## monoclinic MgGeF₄ (C2, No. 5)
r2SCAN+rVV10 and r2SCAN results
effective e_33 along the optimum direction: 0.15 C/m2
absolute value of the hydrostatic piezoelectric charge coefficient: 1.0 pC/N
(k_t²)_max: 1.2 %
largest effective transverse piezoelectric coefficient of a clamped film: 0.50 C/m2

## orthorhombic Al₄CaSrO₈ (Imm2, No. 44)
DFT (r2SCAN) results
effective e_33 along the optimum direction: 1.43 C/m2
longitudinal piezoelectric d constant maximised over direction: 11.0 pC/N
largest shear piezoelectric modulus d: 12.1 pC/N
absolute value of the hydrostatic piezoelectric charge coefficient: 5.1 pC/N
maximum longitudinal g coefficient: 112 mV m/N
(k_t²)_max: 12.9 %

## orthorhombic AuAsTe (Pca2₁, No. 29)
r2SCAN+rVV10 and r2SCAN results
effective e_33 along the optimum direction: 0.21 C/m2
longitudinal piezoelectric d constant maximised over direction: 2.8 pC/N
largest shear piezoelectric modulus d: 5.0 pC/N
absolute value of the hydrostatic piezoelectric charge coefficient: 1.2 pC/N
maximum longitudinal g coefficient: 12.6 mV m/N
(k_t²)_max: 0.2 %

## orthorhombic MgCaSrSbAs (Cmc2₁, No. 36)
r2SCAN+rVV10 and r2SCAN results
effective e_33 along the optimum direction: 0.25 C/m2
longitudinal piezoelectric d constant maximised over direction: 4.6 pC/N
largest shear piezoelectric modulus d: 8.1 pC/N
absolute value of the hydrostatic piezoelectric charge coefficient: 0.8 pC/N
maximum longitudinal g coefficient: 32.8 mV m/N
(k_t²)_max: 0.6 %

## Janus SnSeS (P3m1)
r2SCAN+rVV10 and r2SCAN results
effective e_33 along the optimum direction: 0.16 C/m2
longitudinal piezoelectric d constant maximised over direction: 3.6 pC/N
largest shear piezoelectric modulus d: 6.8 pC/N
absolute value of the hydrostatic piezoelectric charge coefficient: 2.2 pC/N
maximum longitudinal g coefficient: 43.7 mV m/N
(k_t²)_max: 0.3 %

## rhombohedral lanthanum formate (R3m, No. 160)
DFT (r2SCAN) results
effective e_33 along the optimum direction: 0.34 C/m2
longitudinal piezoelectric d constant maximised over direction: 7.1 pC/N
largest shear piezoelectric modulus d: 13.8 pC/N
absolute value of the hydrostatic piezoelectric charge coefficient: 2.4 pC/N
maximum longitudinal g coefficient: 99.6 mV m/N
(k_t²)_max: 1.9 %

## monoclinic Cd₅B₃O₉F (Cm, No. 8)
DFT (r2SCAN) results
effective e_33 along the optimum direction: 1.12 C/m2
longitudinal piezoelectric d constant maximised over direction: 11.6 pC/N
largest shear piezoelectric modulus d: 21.3 pC/N
absolute value of the hydrostatic piezoelectric charge coefficient: 6.9 pC/N
maximum longitudinal g coefficient: 81.3 mV m/N
(k_t²)_max: 5.7 %

## tetragonal Ga₂GeS (I4̄2d, No. 122)
DFT (r2SCAN) results
effective e_33 along the optimum direction: 0.51 C/m2
longitudinal piezoelectric d constant maximised over direction: 5.1 pC/N
largest shear piezoelectric modulus d: 9.5 pC/N
absolute value of the hydrostatic piezoelectric charge coefficient: 0.0 pC/N
maximum longitudinal g coefficient: 36.4 mV m/N
(k_t²)_max: 1.4 %

## tetragonal VSnO₄ (I4₁md, No. 109)
r2SCAN+U and HSE06 results
effective e_33 along the optimum direction: 1.65 C/m2
longitudinal piezoelectric d constant maximised over direction: 7.7 pC/N
largest shear piezoelectric modulus d: 20.4 pC/N
absolute value of the hydrostatic piezoelectric charge coefficient: 1.2 pC/N
maximum longitudinal g coefficient: 16.1 mV m/N
(k_t²)_max: 1.3 %

## hexagonal MoWZn₂N₄ (P6̄m2, No. 187)
DFT (r2SCAN) results
effective e_33 along the optimum direction: 0.33 C/m2
longitudinal piezoelectric d constant maximised over direction: 0.9 pC/N
largest shear piezoelectric modulus d: 1.8 pC/N
absolute value of the hydrostatic piezoelectric charge coefficient: 0.0 pC/N
maximum longitudinal g coefficient: 2.9 mV m/N
(k_t²)_max: 0.1 %

## 6H-cadmium iodide (P3m1, No. 156)
r2SCAN+rVV10 and r2SCAN results
effective e_33 along the optimum direction: 0.02 C/m2
longitudinal piezoelectric d constant maximised over direction: 1.5 pC/N
largest shear piezoelectric modulus d: 3.9 pC/N
absolute value of the hydrostatic piezoelectric charge coefficient: 0.2 pC/N
maximum longitudinal g coefficient: 19.1 mV m/N
(k_t²)_max: 0.0 %

## cubic RuVAs (F4̄3m, No. 216)
DFT (r2SCAN) results
effective e_33 along the optimum direction: 1.82 C/m2
longitudinal piezoelectric d constant maximised over direction: 12.7 pC/N
largest shear piezoelectric modulus d: 22.0 pC/N
absolute value of the hydrostatic piezoelectric charge coefficient: 0.0 pC/N
maximum longitudinal g coefficient: 29.3 mV m/N
(k_t²)_max: 2.8 %

## cubic Zn₄P₆N₁₂S (I4̄3m, No. 217)
DFT (r2SCAN) results
effective e_33 along the optimum direction: 0.13 C/m2
longitudinal piezoelectric d constant maximised over direction: 0.6 pC/N
largest shear piezoelectric modulus d: 1.1 pC/N
absolute value of the hydrostatic piezoelectric charge coefficient: 0.0 pC/N
maximum longitudinal g coefficient: 8.9 mV m/N
(k_t²)_max: 0.1 %

## trigonal BiLaO₂S (P3m1, No. 156)
DFT (r2SCAN) results
effective e_33 along the optimum direction: 1.73 C/m2
longitudinal piezoelectric d constant maximised over direction: 18.5 pC/N
largest shear piezoelectric modulus d: 36.7 pC/N
absolute value of the hydrostatic piezoelectric charge coefficient: 4.1 pC/N
maximum longitudinal g coefficient: 51.0 mV m/N
(k_t²)_max: 5.7 %

## trigonal Zn₄MgSe₅ (P3m1, No. 156)
DFT (r2SCAN) results
effective e_33 along the optimum direction: 0.13 C/m2
longitudinal piezoelectric d constant maximised over direction: 2.5 pC/N
largest shear piezoelectric modulus d: 4.8 pC/N
absolute value of the hydrostatic piezoelectric charge coefficient: 0.6 pC/N
maximum longitudinal g coefficient: 31.9 mV m/N
(k_t²)_max: 0.2 %

## Sr6Ta2O11 (P1)
DFT (r2SCAN) results
effective e_33 along the optimum direction: 0.19 C/m2
longitudinal piezoelectric d constant maximised over direction: 1.9 pC/N
largest shear piezoelectric modulus d: 4.2 pC/N
absolute value of the hydrostatic piezoelectric charge coefficient: 0.2 pC/N
maximum longitudinal g coefficient: 14.4 mV m/N
(k_t²)_max: 0.2 %

## triclinic Al₂BaSiS₆ (P1, No. 1)
DFT (r2SCAN) results
effective e_33 along the optimum direction: 0.58 C/m2
longitudinal piezoelectric d constant maximised over direction: 14.1 pC/N
largest shear piezoelectric modulus d: 24.3 pC/N
absolute value of the hydrostatic piezoelectric charge coefficient: 6.5 pC/N
maximum longitudinal g coefficient: 135 mV m/N
(k_t²)_max: 4.0 %

## half-Heusler PdErSb
DFT (r2SCAN) results
effective e_33 along the optimum direction: 0.38 C/m2
longitudinal piezoelectric d constant maximised over direction: 3.5 pC/N
largest shear piezoelectric modulus d: 6.0 pC/N
absolute value of the hydrostatic piezoelectric charge coefficient: 0.0 pC/N
maximum longitudinal g coefficient: 21.3 mV m/N
(k_t²)_max: 0.5 %

## tetragonal CaSrGe₂N₄ (I4̄, No. 82)
DFT (r2SCAN) results
effective e_33 along the optimum direction: 1.39 C/m2
longitudinal piezoelectric d constant maximised over direction: 16.1 pC/N
largest shear piezoelectric modulus d: 69.7 pC/N
absolute value of the hydrostatic piezoelectric charge coefficient: 0.0 pC/N
maximum longitudinal g coefficient: 93.6 mV m/N
(k_t²)_max: 6.5 %

## gamma-barium pentafluoroaluminate (P2₁, No. 4)
DFT (r2SCAN) results
effective e_33 along the optimum direction: 0.69 C/m2
longitudinal piezoelectric d constant maximised over direction: 17.2 pC/N
largest shear piezoelectric modulus d: 24.9 pC/N
absolute value of the hydrostatic piezoelectric charge coefficient: 8.8 pC/N
maximum longitudinal g coefficient: 167 mV m/N
(k_t²)_max: 7.6 %

## tetragonal Cd₄Te₂SeS (I4̄2m, No. 121)
r2SCAN+rVV10 and r2SCAN results
effective e_33 along the optimum direction: 0.18 C/m2
longitudinal piezoelectric d constant maximised over direction: 4.5 pC/N
largest shear piezoelectric modulus d: 8.2 pC/N
absolute value of the hydrostatic piezoelectric charge coefficient: 0.0 pC/N
maximum longitudinal g coefficient: 49.1 mV m/N
(k_t²)_max: 0.5 %

## Rb5Fe3O6 (I-42d)
r2SCAN+U and HSE06 results
effective e_33 along the optimum direction: 0.03 C/m2
largest shear piezoelectric modulus d: 3.2 pC/N
absolute value of the hydrostatic piezoelectric charge coefficient: 0.0 pC/N
(k_t²)_max: 0.0 %
highest thickness-shear piezoelectric coupling K²: 0.1 %
largest effective transverse piezoelectric coefficient of a clamped film: 0.10 C/m2

## BaB4S7 (Pmn21)
DFT (r2SCAN) results
effective e_33 along the optimum direction: 0.31 C/m2
longitudinal piezoelectric d constant maximised over direction: 2.3 pC/N
largest shear piezoelectric modulus d: 2.7 pC/N
absolute value of the hydrostatic piezoelectric charge coefficient: 0.1 pC/N
maximum longitudinal g coefficient: 26.3 mV m/N
(k_t²)_max: 0.7 %

## tetragonal Zn₂GeSe₄ (I4̄2m, No. 121)
DFT (r2SCAN) results
effective e_33 along the optimum direction: 0.06 C/m2
longitudinal piezoelectric d constant maximised over direction: 1.0 pC/N
largest shear piezoelectric modulus d: 3.7 pC/N
absolute value of the hydrostatic piezoelectric charge coefficient: 0.0 pC/N
maximum longitudinal g coefficient: 12.3 mV m/N
(k_t²)_max: 0.1 %